DFT results

Os on Ga's site in wurtzite GaN (space group P63mc) (charge +3, spin 1, about C3v symmetry, nucleus: Ga with 4 N at 1.93 to 2.00 Å, 5.18 Å from the atom with the most spin) was studied in DFT-HSE06, where its quadrupole coupling eQVzz/h of ⁶⁹Ga equals 17.4 MHz, its field-gradient asymmetry η equals 0.00 and its net spin on the atom (in its Voronoi cell) equals 0.000 electrons.